crystal, symmetry, system, functional, formation energy [eV]
Pt₂Pd₇ intermetallic, "P6̄2m, No. 189", "neutral vacant Pt site (Va(Pt)), supercell of 27 atoms, under palladium-rich conditions", PET-MAD-S 1.6 (machine-learned potential), 1.26
Pd2InF8, C2/m, "neutral F vacancy (site 3 of 3), 33-atom cell, from the pure elements", r²SCAN, 2.97